Calculated properties

We ran DFT (r2SCAN) on B diffusing interstitially in MoP [P-6m2] (top of the minimum-energy path for diffusion along [001], 3 Mo and 3 P in the coordination shell of B) and found that its energy ħω of the lower of the two B modes transverse to the diffusion path (frozen lattice) is 72 meV and its higher vibrational energy ħω of B perpendicular to the migration path (host atoms fixed) is 72 meV.